Computed values

* MgZnO2 (Pmc21) with W on 6.25% of the Zn sites (1.3×10²¹ cm⁻³), ordered alloy, periodic array of neutral dopants, at the undoped r2SCAN lattice, site symmetry 1, no spin-orbit coupling: TASK on r2SCAN geometries (remark: not checked against measurements; another form is close in energy, and other methods may prefer it) average position of the lowest majority-spin W d state in the conduction band above E$_{VBM}$ 3.96 eV, lower edge of the lowest majority-spin W d band in the conduction band relative to the VBM 3.95 eV, E$_{top}$ − E$_{VBM}$ of the lowest majority-spin W d resonance in the conduction band 3.97 eV, occupancy of the lowest majority-spin W d level in the conduction band 0.0 %, W-projected weight of the lowest spin-majority W d state in the conduction band 75 %